We ran r2SCAN-D4//ωB97X-D3(BJ) on gaseous Mo(N(CH3)2)3I and found that its ΔE(singlet → triplet) is 3.0 kJ mol⁻¹.